monoclinic Al1 Ga2 In1 O6 (Cm); DFT (LDA); computed band gap: 2.04 eV